DFT results

When Mg2Rh3Si(1 0 0) surface [Cmmm] is calculated with DFT-r2SCAN, the workfunction is 4.30 eV.